We ran r²SCAN on Ga5PdPa [P4/mmm] and found that its net magnetic moment μ is 0.00 μ_B/atom.
When CdSrBa2NaAsS3 [R3m] is calculated with r²SCAN, the net magnetic moment μ is 0.00 μ_B/atom.
We ran r²SCAN on monoclinic gadolinium oxide and found that its net magnetic moment μ is 0.00 μ_B/atom.
When Bi25RuO40 [R3] is calculated with r²SCAN (remark: the magnetic order is undecided), the net magnetic moment μ is 0.05 μ_B/atom.
We ran r²SCAN on Zr2CSb2 [P-3m1] and found that its net magnetic moment μ is 0.00 μ_B/atom.
We ran r²SCAN on MgNiSi [P4/nmm] and found that its net magnetic moment μ is 0.00 μ_B/atom.
When AlRb3O3 [C2/m] is calculated with r²SCAN, the net magnetic moment μ is 0.00 μ_B/atom.
We ran r2SCAN+U+rVV10 on alpha-V2O5 [Pmmn] and found that its net magnetic moment μ is 0.00 μ_B/atom.
When half-Heusler CoVSb is calculated with r²SCAN, the net magnetic moment μ is 0.33 μ_B/atom. When it is measured, the saturation moment per atom is 0.06 μB (C1_b half-Heusler).
When GaTc3Sc2 [P63/mmc] is calculated with PBEsol, the net magnetic moment μ is 0.00 μ_B/atom.
When ordered CdSe0.8S0.2 [P3m1] is calculated with HSE06+D3, the net magnetic moment μ is 0.00 μ_B/atom.
We ran PBEsol on LiLaO2 [P21/c] and found that its net magnetic moment μ is 0.00 μ_B/atom.
We ran r²SCAN on Co4Fe5Si [Cmmm] and found that its net magnetic moment μ is 2.08 μ_B/atom.
When Fe2Mn8V9 [R-3m] is calculated with r²SCAN, the net magnetic moment μ is 0.26 μ_B/atom.
We ran LDA on CuVSi [P4/nmm] and found that its net magnetic moment μ is 0.00 μ_B/atom.
When Sn9PtCs4 [P63mc] is calculated with r2SCAN+rVV10, the net magnetic moment μ is 0.00 μ_B/atom.